DFT results

PBEsol+DMFT run on Zr2Ir2FeCo (#12) finished: largest persistent d-electron local moment in the paramagnet = 1.676 μ_B, largest instantaneous d-shell magnetic moment = 2.303 μ_B